DFT results

O16 Sn1 Tl3 V4 (space group Pmm2) by r2SCAN meta-GGA -> mass density 6.43 g/cm^3, E_hull (compound itself excluded from the hull) 125 meV atom⁻¹, cohesive energy (E_coh) 4.89 eV/atom, electronic DOS g(EF) 0.15 per eV per atom
Cs5 F13 Ti1 Zr1 (space group P3m1) by QSGW -> minimum direct band gap (QSGW) 8.90 eV
Fe3 O6 Sb1 (space group P-3) by r²SCAN+U+rVV10, by a search for non-collinear orders -> net magnetisation with non-collinear spins allowed 0.00 μB per formula unit
NiAs-type manganese(II) oxide (space group P63/mmc) by r²SCAN+U -> net magnetic moment μ 0.0 μB per atom
C1 O5 Te1 (space group P-1) by r²SCAN+rVV10 -> mass density 4.22 g/cm^3, E_hull (compound itself excluded from the hull) 41 meV atom⁻¹, cohesive energy (E_coh) 4.63 eV/atom
As1 Pa2 S1 (space group P4/mmm) by r2SCAN meta-GGA -> G 36.4 GPa, modulus of elasticity in tension 99.3 GPa
TiSi3 (space group P21/c) by r2SCAN meta-GGA -> E_form -0.3 eV/atom
Cu2BeO3 (space group I-4m2) by r²SCAN+U -> cell volume per atom 9 Å^3/atom
Cl1 Cu1 Hg1 P1 (space group P21/c) by r²SCAN+rVV10 -> net magnetic moment μ 0.0 μB per atom
Ag3 Ga1 O5 Si1 (space group Cc) by r2SCAN meta-GGA -> mass density 6.19 g/cm^3, E_hull (compound itself excluded from the hull) 69 meV atom⁻¹, cohesive energy (E_coh) 4.49 eV/atom
N2 Ta1 Zn1 (space group P63mc) by r2SCAN meta-GGA -> mass density 10.18 g/cm^3, E_hull (compound itself excluded from the hull) 198 meV atom⁻¹, cohesive energy (E_coh) 5.45 eV/atom, electronic DOS g(EF) 0.45 per eV per atom
Ga2 O4 Se1 Ti1 (space group Pnma) by r²SCAN+U+rVV10 -> E_form -2.2 eV/atom